Crystal	System	Method	Result
the second transition state in the aqueous oxidation of the Si-Si bond of Si(SiH3)(OH)2-SiH3 (a cluster model of silicon) by HO2⁻	no further explicit waters, etchant at 1 mol/L, multistep oxidation; at this point: Si-O forms, Si-Si breaks and O-O breaks	B3LYP-D4/C-PCM	r(Si–Si_leaving) 2.494 Å; imaginary frequency (absolute value) 359 cm⁻¹
the third transition state in the aqueous cleavage of the Si-Si bond of SiH2(SiH3)-SiH3 (a cluster model of silicon) by OH⁻	4 further explicit waters, etchant at 1 mol/L, associative path; at this point: H transfer	B3LYP-D4/C-PCM	r(Si–Si_leaving) 4.021 Å; imaginary frequency (absolute value) 1042 cm⁻¹
the third transition state in the aqueous cleavage of the Si-Si bond of Si(OH)F-Si on an edge of a ten-atom cage cut from silicon and capped with H, as on a (100) face (a cluster model of silicon) by NH2O⁻	3 further explicit waters, etchant at 1 mol/L, associative path; at this point: H transfer	B3LYP-D4/C-PCM	r(Si–Si_leaving) 4.146 Å; imaginary frequency (absolute value) 1104 cm⁻¹
the second intermediate in the aqueous cleavage of the Si-Si bond of Si(OH)3-Si(SiH3)2GeH3 (a cluster model of SiGe) by water	3 further explicit waters, in pure water, associative path; at this point: with the bond broken and a new group on the center	B3LYP-D4/C-PCM	r(Si–Si_leaving) 4.128 Å
first transition state in the aqueous oxidation of the Si-Si bond of Si(OH)3-SiH2SiH3 (a cluster model of silicon) by HO2⁻	3 further explicit waters, etchant at 1 mol/L, multistep oxidation; at this point: Si-O forms	B3LYP-D4/C-PCM	r(Si–Si_leaving) 2.335 Å; imaginary frequency (absolute value) 129 cm⁻¹; Si-O distance (forming bond) 2.379 Å; angle between the incoming and leaving groups at the reaction center 75 °
transition state in the aqueous cleavage of the Si-Si bond of Si(SiH3)(OH)2-SiH3 (a cluster model of silicon) by water	no further explicit waters, etchant at 1 mol/L, direct path with no adduct; at this point: Si-O forms, Si-Si breaks and H transfer	B3LYP-D4/C-PCM	r(Si–Si_leaving) 3.144 Å; imaginary frequency (absolute value) 214 cm⁻¹; Si-O distance (forming bond) 1.814 Å; angle between the incoming and leaving groups at the reaction center 75 °
the third intermediate in the aqueous cleavage of the Si-Si bond of SiF3-SiH2PH2 (a cluster model of phosphorus-doped silicon) by HF2⁻	3 further explicit waters, etchant at 1 mol/L, associative path; at this point: with the bond broken and a new group on the center	B3LYP-D4/C-PCM	r(Si–Si_leaving) 4.571 Å
first intermediate along the aqueous F⁻-mediated breaking of the Si-Si bond in Si(SiH3)F2-SiH3 (model cluster for silicon)	6 further explicit waters, etchant at 1 mol/L, associative path; at this point: adduct	B3LYP-D4/C-PCM	r(Si–Si_leaving) 2.411 Å; d(Si–O) of the new bond 1.959 Å; bond angle between the newly attached and departing groups 87 °
the second transition state in the aqueous cleavage of the Si-Si bond of Si(SiH3)(OH)2-SiH3 (a cluster model of silicon) by water	6 further explicit waters, in pure water, associative path; at this point: Si-Si breaks	B3LYP-D4/C-PCM	r(Si–Si_leaving) 3.010 Å; imaginary frequency (absolute value) 107 cm⁻¹